Within r²SCAN, Si at the coincidence interface of Rh(111) with β-Si3N4(0001) (one solute atom per 1.56 nm², matched at 25:3 surface cells, rotated by 30°, Si3N4 strained by 2% and 2%) (remark: not checked against measurements; an idealized interface, with no sites tried inside the Si3N4; the host has moments that may be an artifact; the fracture surfaces are metastable; includes a transfer of charge that parted faces wouldn't have) is found to have a solute segregation energy to the free Si3N4 fracture surface relative to a substitutional site in bulk Rh (negative if bound) of 1.31 eV. Within r²SCAN, Ta at the metal/ceramic-type coincidence boundary joining Rh(111) to the Si-terminated (111) face of 3C-SiC (one solute atom per 0.75 nm², matched at 4:3 surface cells, rotated by 30°, SiC strained by 0.7% and 0.7%) (remark: not checked against measurements; an idealized interface, with no sites tried inside the SiC; the conductor would break within itself first) is found to have an E_seg,FS (solute, bulk Rh substitutional site to Rh fracture surface, negative if bound) of -0.42 eV. Mn at the coincidence boundary between Rh (111) and Ti (0001) (one solute atom per 1.00 nm², matched at 16:13 surface cells, rotated by 13.9°, Ti strained by 1.6% and 1.6%) was studied in r²SCAN (remark: not checked against measurements; an idealized interface, with no sites tried inside the Ti; the conductor would break within itself first), where its E_seg,FS (solute, bulk Rh substitutional site to Rh fracture surface, negative if bound) equals -0.30 eV.